First-principles data

formula; system; method; remark; log10 of the reverse rate constant in s⁻¹ at 300 °C, per site at unit coverages
reaction Rh(EtCp)(CO)2* + O* → Rh(CO)2* + cyclo[C(CH2CH3)(O)CHCHCHCH]* on Rh(111); -; harmonic transition-state theory on rev-vdW-DF2; "this method missed its lab check on barriers; a ligand is bound by another atom than usual; the saddle is only one stage's, and another may be higher; DFT didn't follow the whole path"; -0.2
Ru(cyclo[C(CHCH₃)CHCHCHCHCH])(chd)* dissociation on Ru(0001) (forming Ru(chd)* + cyclo[C(CHCH₃)CHCHCHCHCH]*); chd: 1,3-cyclohexadiene; harmonic transition-state theory on optB88-vdW//rev-vdW-DF2; "the same calculation in rev-vdW-DF2 missed its lab check on barriers; the barrier may be too low, as DFT didn't follow the whole path"; 5.0
SiH₂F₂* → SiHF₂* + H* on Ir(100); -; harmonic transition-state theory on r2SCAN+rVV10//rev-vdW-DF2; "the same calculation in rev-vdW-DF2 missed its lab check on barriers; it probably has a faster way to split; no saddle, as the path falls straight to the products; a reactant or product has no intact minimum"; -4.9
the reaction Ni(tmeda)(C2H5)Cl* → Ni(tmeda)(C2H4)Cl* + H* on Al-terminated NiAl(100); tmeda: tetramethylethylenediamine; harmonic transition-state theory on rev-vdW-DF2; "this method missed its lab check on barriers; a bond is so stretched that an adsorbate may be little more than its pieces; the path may rise further; only an estimate, as no saddle converged"; 2.4